crystal & symmetry & system & theory & remark & result \\
\hline
initially bare amorphous HfO2, after replacing 2.5 O per nm² by 2 Cl each & - & 1.20 nm² cell & r2SCAN+rVV10 & a rebuilt layer, which a real surface needn't reach; one patch of a glass that a learned potential made & highest occupied state of the slab's upper half relative to the vacuum level -7.75 eV; lowest unoccupied state in the upper half of the slab, referenced to the vacuum level -3.44 eV \\
NH3 adsorbed on Hf/N-terminated HfN(100) & - & - & optB88-vdW//rev-vdW-DF2 & the same calculation in rev-vdW-DF2 missed its lab check on binding energies; the program warned about an electronic state & adsorption free energy in the harmonic approximation at 200 °C and 10 Pa -0.02 eV; adsorption free energy in the harmonic approximation at 300 °C and 10 Pa 0.19 eV; adsorption free energy in the harmonic approximation at 400 °C and 10 Pa 0.40 eV \\
Si(100)-2×1 with the dangling bond of every dimer atom saturated by one I & - & etch step (*Si)2(*SiI)SiI + I2(g) → (*Si)(*SiI)SiI2 + *SiI (I2 breaking the Si-Si back bond), 1.18 nm² cell & r2SCAN+rVV10 & not checked against measurements; a ligand bridges two atoms, which the equation doesn't show; includes the strain of a crowded layer & reaction energy from separated reactants to product 2.63 eV \\
free-standing θ-Al2O3(001) slab (C2/m) with 6 cation layers & - & indexed on a 11.8 × 2.9 × 5.6 Å cell, 2×1 cell, with 1 NH3 taken up on each face per 34 Å² cell & r2SCAN+rVV10 & the same calculation in HSE06 missed its lab check; sensitive to the arrangement of H; the k-mesh can miss a band edge & ionisation energy I from bulk E_v (mean of top and bottom faces) 7.03 eV \\
regular-density glassy SiO2 (structure created by bond switching) & - & one Ne atom, at one cell's bottleneck, centred 2.52 Å from the nearest atom of the undisturbed glass, closest contact Ne to O 2.59 Å & r2SCAN+rVV10 & the glass is a bond-switching model & hopping distance for the barrier crossing 2.5 Å; maximum displacement of any glass atom between the initial and final states of the hop 0.1 Å; saddle-point energy of that single hop relative to its higher-energy endpoint (lower-precision settings) 0.03 eV; single-hop migration barrier from the deeper site (coarser settings) 0.08 eV \\
a Si dangling bond (backed by two N and one O) near the interface of Si2N2O on Si(001) & - & 3.4 Å into the amorphous Si2N2O from interface 2, total charge 0, reaction: Si-F + H2O → Si-OH + HF & r2SCAN + harmonic transition-state theory & one path at one site in one model; only H's modes are counted, with one too many at the saddle; no tunnelling; not checked against measurements & H/D KIE for the forward step at 125 °C 2.4; H/D KIE for the forward step at 400 °C 1.6 \\
amorphous 2:2:1 indium-gallium-zinc oxide & - & O atom (bonded to 1 In, 1 Ga and 2 Zn at 1.94 to 2.29 Å), defect-free, quenched sample 4 & r²SCAN & such values missed their lab check; a learned potential made the glass & C_Q(¹⁷O) 2.88 MHz; asymmetry parameter η of the electric field gradient tensor 0.36 \\
the reaction Ta(CH3)* → Ta(CH2)* + H* on Al-terminated Al3Ta(110) & - & - & optB88-vdW//rev-vdW-DF2 & this method puts whole depositions too far uphill & energy change of the surface reaction, each species adsorbed on its own 0.36 eV \\
Ta2N & P-31m & Ru migration by the interstitial mechanism & r²SCAN & not checked against measurements; a lower, disordered structure isn't counted & migration barrier within the (001) plane 0.70 eV; activation energy for migration in three dimensions 1.46 eV; transition-state solution energy of Ru, highest saddle, vs. elemental bulk Ru 7.42 eV \\
ZrO2 & Pca21 & Er on Zr's site & r2SCAN with HSE06 band edges + a polaron self-interaction correction & a charge may not be stable; this method missed its lab check on levels & zero-phonon energy for electron capture at a centre of charge 0 4.75 eV; Franck-Condon shift d_FC for capture of an electron by a center of charge 0 1.04 eV; average phonon energy ⟨ħω⟩ for electron trapping at a defect of charge 0 53 meV; lower bound to the Huang-Rhys S factor for electron capture at a centre in charge state 0 19.6; classical CC-diagram barrier to nonradiative electron trapping by a defect of charge 0 3.33 eV; PL FWHM (300 K, electron capture, initial charge 0) 0.63 eV \\
H-terminated AlN(0001) apart from the reaction site & - & reaction GaH(g) + NH2* → NH(GaH2)* (insertion in a surface bond) at a surface Al atom, H on three top atoms in four, a neighbouring Al bears H, 1.00 nm² cell & ωB97M-V//r2SCAN+rVV10 & not checked against measurements; a lower path may exist; the surface rearranged as it relaxed & E_a (relative to the adsorbed state) 3.23 eV; E_TS relative to separated reactants 0.75 eV; energy barrier of the reverse step 2.67 eV \\
RuAl & Pm-3m & free-standing 3.13 nm thick (100) film, 21 atomic layers, both faces Al-terminated, 300 K, current along [011] & r²SCAN & not checked against measurements & conductance per unit width in the ballistic limit (Fermi energy shifted by -0.2 eV) 53.6 G₀/nm; conductance per unit width in the ballistic limit (Fermi energy shifted by -0.1 eV) 49.4 G₀/nm; conductance per unit width in the ballistic limit (Fermi energy shifted by +0.1 eV) 41.2 G₀/nm; conductance per unit width in the ballistic limit (Fermi energy shifted by +0.2 eV) 35.6 G₀/nm \\
cluster of 3 Ir atoms on the bare MgO(100) surface & - & lowest form found, unreacted with the surface & PBEsol & the same calculation in r2SCAN+rVV10 missed its lab check & energy released per atom when isolated adatoms aggregate into the cluster (positive if exothermic) 2.20 eV; reaction energy for cluster(N) → cluster(N−1) + isolated adatom, all adsorbed 3.77 eV; formation energy per atom relative to the bulk metal 3.77 eV; E_b = (E_slab + n E_atom − E_cluster/slab)/n 4.61 eV \\
threefold-coordinated Ge atom with one dangling bond and three Ge neighbours, near the interface between Al2O3 and Ge(001) & - & 0.7 Å into the Ge from interface 1, the upper (001) face of Ge against Al2O3, total charge 0, reaction: Ge-H → bare Ge + H in a nearby bond & HSE06 + transition-state theory with a kT/h prefactor & one path at one site in one model; the bonds that change differ from those named; may include a change elsewhere in the stack; more than one step, with one saddle converged; not checked against measurements & log10(k_forward [s⁻¹]), ZPE included, at 125 °C -1.8; log10(k_forward [s⁻¹]), ZPE included, at 400 °C 4.4; log10 of the reverse-reaction rate per second with zero-point vibrational energy correction, 125 °C 9.1; log10 of the reverse-reaction rate per second with zero-point vibrational energy correction, 400 °C 10.9 \\
bare Cu(111) surface & - & reaction Ru(dmbd)(CO)3 → Ru(dmbd)(CO)2* + CO* (Ru(dmbd)(CO)3 = tricarbonyl(2,3-dimethylbutadiene)ruthenium) at a full inhibitor layer of butylphosphonic acid (bound by BuPO3H2 → PC4H10O3* + ½ H2; 5.4 per nm²), 1.48 nm² cell, gas at 10 Pa & transition-state theory on r2SCAN+rVV10 & not checked against measurements; a surface atom is drawn up, over an unknown barrier; from a constrained structure, not a true saddle; the final products' energy is unknown; the inhibitors move aside, over an unknown barrier; with estimated vibrations & log10(net TOF / s⁻¹) at 150 °C, without competing reactions -49.8; log10(net TOF / s⁻¹) at 250 °C, without competing reactions -41.0; log10(net TOF / s⁻¹) at 350 °C, without competing reactions -34.9 \\
the gas-phase dissociative ionization e⁻ + GeMeEt → GeMe⁺ + C2H5 + 2 e⁻ & - & - & CCSD(T)//ωB97X-D3(BJ) & not checked against measurements & thermochemical onset at 0 K 9.60 eV \\
cubic SiC (3C, F-43m) doped with 4.5×10²⁰ cm⁻³ In (0.926% of the Si sites) & - & periodic array of neutral dopants, at the undoped r2SCAN lattice, no spin-orbit coupling & r²SCAN & not checked against measurements; its carriers are neither clearly free nor bound & mag. moment/dopant 0.20 μ_B; on-site magnetic moment of indium 0.01 μ_B; magnetic moment on the neighbours of In 0.04 μ_B \\
antipolar o-ZrO2 (Pbca) with 12.5% of cation sites occupied by Al and 12.5% by Nb & - & stress-free, one quasi-random Zr24Al4Nb4O64 cell & LDA & not checked against measurements & energy above the polar orthorhombic phase (Pca2_1) 15.3 meV per formula unit \\
the reaction IrCl(CO)3* + AlCl2* → Ir(CO)3* + AlCl3* on Al/Ir-terminated IrAl(110) & - & - & harmonic transition-state theory on r2SCAN+rVV10//rev-vdW-DF2 & the same calculation in rev-vdW-DF2 missed its lab check on barriers; only an estimate, as no saddle converged & log10 of the forward rate constant in s⁻¹ at 200 °C, per site at unit coverages 12.2; log10 of the forward rate constant in s⁻¹ at 300 °C, per site at unit coverages 12.4; log10 of the forward rate constant in s⁻¹ at 400 °C, per site at unit coverages 12.5; log10 of the site-normalized backward rate constant in s⁻¹ at unit coverages, 300 °C 7.2 \\
single Sr adatom on freestanding graphene with a divacancy passivated by 4 H atoms, one per edge atom & - & at the transition state for passing through & r2SCAN+rVV10 & the spin state depends on the k-mesh & Hirshfeld spin moment of Sr 0.00 μ_B; total magnetization 0 μ_B \\
amorphous Si3N4 with surface densities of 4.3 NH2 and 4.3 NH per nm² & - & reaction N-[C2H6ClSi]* + MoO2Cl2 → N-MoOCl2(O[C2H6ClSi])* at a full inhibitor layer of dichlorodimethylsilane (bound by SiMe2Cl2 + H* → SiC2H6Cl* + HCl; 2.6 per nm²), 1.16 nm² cell & optB88-vdW//r2SCAN+rVV10 & not checked against measurements; its edge-sharing tetrahedra may be unusually reactive; one patch of a glass that a learned potential made; the slab has a lower form & energy of the adsorbed products relative to the separated reactants -0.68 eV \\
Ta & Im-3m & in hydrostatic tension & r²SCAN & past the first instability in r2SCAN & hydrostatic stress σ_h (tension positive) at 8% average linear strain 30.5 GPa; hydrostatic stress σ_h (tension positive) at 10% average linear strain 34.0 GPa; hydrostatic stress σ_h (tension positive) at 12% average linear strain 36.3 GPa; hydrostatic stress σ_h (tension positive) at 14% average linear strain 37.7 GPa; hydrostatic stress σ_h (tension positive) at 16% average linear strain 38.4 GPa; hydrostatic stress σ_h (tension positive) at 18% average linear strain 38.4 GPa \\
amorphous 1:3:2 indium-gallium-zinc oxide & - & O atom (bonded to 2 Ga and 1 Zn; 3.16 Å from the defect) at an O vacancy (charge +2; the missing O was bonded to 3 Ga; nearest metals Ga at 2.3 Å, Ga at 2.6 Å, Ga at 2.8 Å, Ga at 2.8 Å and Zn at 2.9 Å) & r²SCAN & such values missed their lab check; a learned potential made the glass & C_Q(¹⁷O) 5.94 MHz; asymmetry parameter η of the electric field gradient tensor 0.49 \\
surface dissociation step HCHO* + * → HCO* + H* on Al/Ni-terminated NiAl(110) & - & - & rev-vdW-DF2 & not checked against measurements & energy change of the surface reaction, each species adsorbed on its own 0.24 eV \\
yttrium monosilicide & Cmcm & hop of a host Y atom into an adjacent Y vacancy, 3.84 Å jump with fractional vector 0, 0, -1 & RPBE + a wind-force scattering model & the same calculation in r2SCAN missed its lab check; its sign is often wrong in transition metals & electron-wind parameter K = ρZ_wind for I ∥ jump vector, counted negative when the wind drives the atom along the electron flow -248 μΩ·cm \\
Al substituting for Si at the tetragonal WSi2(110)/Ti-terminated TiN(111) coincidence interface & - & one solute atom per 0.71 nm², matched at 4:9 surface cells, rotated by 0.2°, TiN strained by 1.2% and 0.4% & r²SCAN & not checked against measurements; an idealized interface, with no sites tried inside the TiN; the conductor would break within itself first & E_seg^FS, substitutional solute from bulk WSi2 to the WSi2 fracture surface (negative = bound) -0.17 eV \\
In2PdCa & Cmcm & r2SCAN structure, axes a < c < b & r2SCAN with spin–orbit coupling & - & specific Sharvin conductance, (001) plane 0.533 ×10¹⁵ S/m²; specific Sharvin conductance, (100) plane 0.472 ×10¹⁵ S/m²; specific Sharvin conductance, (010) plane 0.372 ×10¹⁵ S/m²; specific Sharvin conductance, (110) plane 0.463 ×10¹⁵ S/m²; specific Sharvin conductance, (101) plane 0.488 ×10¹⁵ S/m²; specific Sharvin conductance, (011) plane 0.495 ×10¹⁵ S/m² \\
dissociative electron attachment to gas-phase WO2(OH) yielding O⁻ and WO(OH) & - & - & CCSD(T)//ωB97X-D3(BJ) & not checked against measurements & thermochemical onset at 0 K 5.81 eV \\
*Ir(CH2CHCH2) → *Ir(CH2CCH2) + *H over Ir(111) & - & - & rev-vdW-DF2 & - & length of the breaking C-H bond in the transition state 1.49 Å; ν‡ (magnitude of the imaginary frequency, fixed slab) 627 1/cm; net adsorbate charge at the transition state from Bader analysis -0.05 e; ZPE correction to E_a,fwd -0.16 eV \\
gaseous TiCp(NMe2)3 & - & name: (cyclopentadienyl)tris(dimethylamido)titanium & binary-encounter-Bethe (BEB) theory on Hartree-Fock orbitals with an ωB97M-V threshold & not checked against measurements; Hartree-Fock's electronic state may differ from DFT's & total electron-impact ionization cross section at the peak 37.7 Å²; energy of the electron-impact ionisation cross-section maximum 76 eV \\
amorphous InGaZnO4 generated with a cooling rate of 3 K/ps & - & Zn atom (bonded to 4 O; 3.75 Å from the defect) at an O vacancy (charge +2; the missing O was bonded to 2 In and 1 Ga; nearest metals In at 2.5 Å, In at 2.6 Å, Ga at 2.6 Å, Ga at 3.2 Å and Zn at 3.2 Å) & LAK on r2SCAN geometries & such values missed their lab check; a learned potential made the glass & nuclear quadrupole coupling constant C_Q of ⁶⁷Zn 18.6 MHz \\
copper dialuminide & I4/mcm & point defect Ag_{Cu} & RPBE on r2SCAN geometries & not checked against measurements & dissolution energy of Ag with elemental bulk Ag and Cu as reference states 0.82 eV \\